First-principles data

According to r2SCAN+rVV10+SOC, Pt$_2$Ti$_2$GeSi (space group No. 160) (remark: doubtful: it includes the strain energy of another functional's geometry) has an E$_f$ of -1.00 eV atom⁻¹.
According to PBE, the point defect Hf$_\text{Ta}$ in ferroelectric lithium tantalate (space group No. 161) (1 in 8) has a net μ$_{spin}$ per cell of 0.999 μ_B and a largest local magnetic moment (spin contribution) of 0.083 μ_B.
According to HSE06, TiGe$_2$O$_6$(001) surface (space group No. 5) (17.3 Å film) has a calculated lowest direct bandgap of 5.834 eV.
At the WC level, AlGaInP$_3$(11-20) surface (space group No. 156) (8.0 Å film) shows an E$_{vac}$ − E$_{CBM}$ of 4.13 eV.